Simulation summary

With harmonic transition-state theory on rev-vdW-DF2, we obtain for the reaction [CH3][N]1[SiH2]2[N]([CH3])[C]12[CH3]* → [CH3][N]1[SiH]2[N]([CH3])[C]12[CH3]* + H* on Ni/Si-terminated NiSi(010) (axes b < a < c) (remark: this method missed its lab check on barriers; a pose with a barely broken bond is lower) a log10 of the backward rate constant in s⁻¹ (300 °C, per site at unit coverages) of 7.9.

Calculations on the elementary step O$_3$* → O$_2$* + O* on O-covered Ru(10$\bar{1}$5) with 8.9 preadsorbed O atoms per nm² (1.35 nm² cell) with harmonic transition-state theory on RPBE//rev-vdW-DF2 (remark: the layer rearranges into a higher form than its reference, and a lower one may exist; the search may have missed a lower arrangement of the layer; the barrier may be far too high, as the top wasn't joined to the reactant; no saddle, as the path falls straight to the products) yield a log10 of the backward rate constant in s⁻¹ (300 °C, per site at unit coverages) of -7.0.